InAs in R3m | r²SCAN+rVV10 | compression modulus: 60 GPa [expt.: InAs (F-43m): bulk modulus 57.94 GPa]
titanium vanadium carbide TiV2C3 in Immm, (001) facet | r2SCAN | surface energy σ: 1.48 J m⁻²
calcium wolframate in C2/m | r2SCAN | net magnetization: 0.00 Bohr magnetons per atom
titanium nitride Ti3N7 in I4/mmm | r2SCAN | formation energy: -1.06 eV per atom